Calculated properties

compound; space group; method; result
HfW7Os2; P4/mmm; DFT (r2SCAN); "density 19.18 g/cm³; cohesive energy 7.88 eV/atom; states at Fermi level 0.534 per eV per atom"
Ga2HfTe4; P3m1; r²SCAN+D4; magnetic moment 0.00 μB per atom